Compound	Space group	System	Method	Remark	Result
PtCoMo<sub>6</sub>	No. 123	neutral point defect Co<sub>Mo</sub> (next to 2 Co, 8 Mo and 2 Pt), simulation box of 32 atoms	DFT-PBEsol	-	electronic density of states near the Fermi level (within about 0.4 eV) 1.002 states/eV per atom
zirconium monosulfide	No. 129	-	r²SCAN+SOC	-	electronic density of states near the Fermi level (within about 0.4 eV) 0.574 states/eV per atom
orthorhombic ruthenium diboride	-	point defect Y<sub>Ru</sub>, 1 of 8 replaced	DFT-PBEsol	-	electronic density of states near the Fermi level (within about 0.4 eV) 0.299 states/eV per atom
Al<sub>6</sub>Ir<sub>5</sub>	No. 12	-	DFT-r2SCAN	-	electronic density of states near the Fermi level (within about 0.4 eV) 0.237 states/eV per atom
Al<sub>3</sub>Cu<sub>7</sub>Ag<sub>2</sub>	No. 44	-	HSEsol	-	electronic density of states near the Fermi level (within about 0.4 eV) 0.230 states/eV per atom
B<sub>6</sub>N<sub>3</sub>P<sub>2</sub>As	No. 156	neutral point defect V<sub>As</sub>, simulation box of 48 atoms	r²SCAN+SOC	-	electronic density of states near the Fermi level (within about 0.4 eV) 0.075 states/eV per atom
ZnCaSi	No. 194	-	PBEsol+D3	-	electronic density of states near the Fermi level (within about 0.4 eV) 0.285 states/eV per atom
PtY<sub>2</sub>Si<sub>3</sub>	No. 191	point defect Ni<sub>Pt</sub>, 1 of 4 replaced	TM	-	electronic density of states near the Fermi level (within about 0.4 eV) 0.352 states/eV per atom
Ti<sub>6</sub>Hf<sub>2</sub>C<sub>5</sub>	No. 8	point defect Mo<sub>Hf</sub> (4-fold site), 1 of 4 replaced	DFT-r2SCAN	-	electronic density of states near the Fermi level (within about 0.4 eV) 0.442 states/eV per atom
Al<sub>2</sub>GaY<sub>8</sub>	No. 2	neutral point defect Y<sub>i</sub>, simulation box of 33 atoms	DFT-r2SCAN	-	electronic density of states near the Fermi level (within about 0.4 eV) 0.905 states/eV per atom
Nb3CN2	R32	Ta substituting for Nb (site 1 of 2), 1 in 24	MVS	-	electronic density of states near the Fermi level (within about 0.4 eV) 0.349 states/eV per atom
Sc<sub>5</sub>O<sub>2</sub>	No. 15	point defect C<sub>O</sub>, doped with 25% carbon	DFT-r2SCAN	-	electronic density of states near the Fermi level (within about 0.4 eV) 1.016 states/eV per atom
V<sub>2</sub>TiHfGe<sub>2</sub>	No. 107	point defect Ta<sub>V</sub>, 1 of 10 replaced	DFT-PBEsol	-	electronic density of states near the Fermi level (within about 0.4 eV) 0.592 states/eV per atom
Ga<sub>3</sub>AlRh<sub>4</sub>Li<sub>8</sub>	No. 215	-	WC	-	electronic density of states near the Fermi level (within about 0.4 eV) 0.307 states/eV per atom
MoTa<sub>2</sub>	No. 12	point defect W<sub>Mo</sub>, 1 of 12 replaced	DFT-PBEsol	-	electronic density of states near the Fermi level (within about 0.4 eV) 0.864 states/eV per atom
RuZr<sub>6</sub>Te<sub>2</sub>	No. 189	-	AM05	-	electronic density of states near the Fermi level (within about 0.4 eV) 0.800 states/eV per atom
SnIn<sub>3</sub>	No. 123	point defect Pb<sub>Sn</sub>, 1 of 8 replaced	vdW-DF3-opt2	-	electronic density of states near the Fermi level (within about 0.4 eV) 0.479 states/eV per atom
MoNb<sub>2</sub>TaS<sub>8</sub>	No. 25	neutral point defect V<sub>S</sub> (site 3 of 4), simulation box of 24 atoms	r²SCAN+D3(BJ)	doubtful: the average over energy may be far from the value at the Fermi level itself, and can even change the other way	electronic density of states near the Fermi level (within about 0.4 eV) 0.485 states/eV per atom
Sn<sub>2</sub>BaGe<sub>2</sub>	No. 139	neutral point defect V<sub>Ba</sub>, simulation box of 25 atoms	DFT-HSE06	-	electronic density of states near the Fermi level (within about 0.4 eV) 0.358 states/eV per atom
IrCs<sub>2</sub>FCl<sub>5</sub>	No. 107	neutral point defect F<sub>i</sub>, simulation box of 36 atoms	DFT-PBEsol	-	electronic density of states near the Fermi level (within about 0.4 eV) 0.585 states/eV per atom; spin polarization around the Fermi energy -29.75 %; total magnetization of the cell 2.993 μ_B; largest single-site spin moment (m<sub>max</sub>) 0.538 μ_B
WMo<sub>5</sub>Nb<sub>2</sub>	No. 71	-	DFT-PBEsol	-	electronic density of states near the Fermi level (within about 0.4 eV) 0.510 states/eV per atom; G<sub>H</sub> 114.6 GPa; Young's modulus (Voigt–Reuss–Hill average) 299.8 GPa; highest Gamma-point phonon wavenumber of the calculated cell 273.0 cm-1; energy relative to the composition-weighted average of NbMo<sub>3</sub> and NbW<sub>3</sub> in their Immm forms 4.565 meV per atom; Poisson's ratio (Voigt–Reuss–Hill average) 0.308
diplatinum silicide	No. 157	point defect Fe<sub>Pt</sub> (11-fold site), 1 of 18 replaced	rev-vdW-DF2	-	electronic density of states near the Fermi level (within about 0.4 eV) 0.260 states/eV per atom; spin polarization around the Fermi energy -36.19 %; total magnetization of the cell 2.63 μ_B; largest single-site spin moment (m<sub>max</sub>) 2.499 μ_B
AuIr<sub>3</sub>Y<sub>2</sub>Si<sub>4</sub>	No. 21	-	DFT-PBEsol	-	electronic density of states near the Fermi level (within about 0.4 eV) 0.528 states/eV per atom
Ta2WVS8	P-6m2	P substituting for S (site 4 of 4), 1 in 24	HSE06+D3(BJ)	-	electronic density of states near the Fermi level (within about 0.4 eV) 0.203 states/eV per atom; largest single-site spin moment (m<sub>max</sub>) 1.085 μ_B